According to r²SCAN+rVV10 with HSE06 band edges, a P6$_3$/mmc Cr$_2$AlC(10-10)/Fm-3m NaBr(100) Schottky contact (remark: this method failed a lab check: a barrier's change between two metals on one substrate) has an n-type Schottky barrier of 2.20 eV and a p-type Schottky barrier of 3.14 eV.

According to r²SCAN with HSE06 band edges, PdGa on top of diamond(001) (remark: this method failed its lab check) has an n-type Schottky barrier of 4.70 eV and a p-type Schottky barrier of 0.60 eV.

At the r²SCAN with HSE06 band edges level, TiS on top of Si(001) (remark: this method failed its lab check) shows an n-type Schottky barrier of 0.23 eV and a p-type Schottky barrier of 0.89 eV.

At the r²SCAN+rVV10 level, Pm-3m ThRh3(100) on P-62m CaAgP(10-10) shows a shortest distance across the interface of 2.25 Å and an interfacial dipole shift of 1.17 eV.

At the r²SCAN+rVV10 level, I4/mcm CoSn$_2$(100) on P-4m2 Ga$_2$AsP(100) [zincblende (110)] shows a shortest distance across the interface of 2.54 Å and an interfacial dipole shift of -0.36 eV.

At the r²SCAN+rVV10 with HSE06 band edges level, P42/nmc ZrO2(001) on I4/mmm CaO2(001) shows a VBO (ZrO$_2$ relative to CaO$_2$) of -1.60 eV and a CBO (ZrO$_2$ relative to CaO$_2$) of -1.02 eV.

At the r²SCAN with HSE06 band edges level, a crystalline CuNi gate electrode on a-ZrO$_2$, with 4.5 interfacial O atoms per nm² (remark: a learned potential made the glass; doubtful) shows a p-type Schottky barrier of 2.348 eV.

At the r²SCAN+rVV10 level, Fm-3m YB12(110) on Fm-3m GeTe(110) (remark: this method failed a lab check: work of separation) shows an interfacial work of separation of 1.63 J m⁻².

According to a dielectric-dependent hybrid + SOC, Bi$_{0.5}$La$_{0.5}$InO$_3$/SrSnO$_3$, coherently strained to (001)-oriented NdScO$_3$ (remark: this method failed a lab check: barrier for electrons) has a CBO (SrSnO3 relative to Bi0.5La0.5InO3) of -0.995 eV.

At the r²SCAN+rVV10 level, Fm-3m CoSi$_2$(110) on Pnma YCrO$_3$(100) shows a shortest distance across the interface of 1.72 Å and an interfacial dipole shift of 1.46 eV.

According to r²SCAN+rVV10 with HSE06 band edges, I-42d CdGeAs$_2$(100) grown on I-42d MgGeAs$_2$(100), fit 2 (remark: not checked against measurements) has a VBO (CdGeAs$_2$ relative to MgGeAs$_2$) of 0.41 eV and a CBO (CdGeAs$_2$ relative to MgGeAs$_2$) of -0.65 eV.

At the r²SCAN+rVV10 level, R-3m Bi$_4$Se$_3$(0001) on P2$_1$/c LaTaO$_4$(001) shows a shortest distance across the interface of 2.97 Å and an interfacial dipole shift of 0.41 eV.

At the r²SCAN with HSE06 band edges level, ScB$_{12}$ on top of α-Ga$_2$O$_3$(0001) (remark: this method failed its lab check) shows an n-type Schottky barrier of 0.09 eV and a p-type Schottky barrier of 4.53 eV.

According to r²SCAN+rVV10 with HSE06 band edges, P-3m1 Nd2O2Se(01-11) on P4/nmm SnO(001) (remark: 4f levels left out) has a VBO (Nd$_2$O$_2$Se relative to SnO) of -0.63 eV and a CBO (Nd$_2$O$_2$Se relative to SnO) of 2.11 eV.

At the r²SCAN+rVV10 level, Fm-3m Ir(110) on F-43m BAs(110) (remark: this method failed a lab check: work of separation) shows an interfacial work of separation of 4.14 J m⁻².

At the r2SCAN level, TiGa$_3$ on top of BAs(001) shows a γ$_{int}$ of 1.11 J m⁻².